Computed values

rev-vdW-DF2 predicts that SiHCl2(ads) on Ru(0001) has a net Bader charge of the adsorbate of 0.01 e, a work function change upon adsorption at one adsorbate per 1.02 nm² of 0.04 eV and a highest adsorbate normal-mode frequency (harmonic approximation) of 1767 cm⁻¹.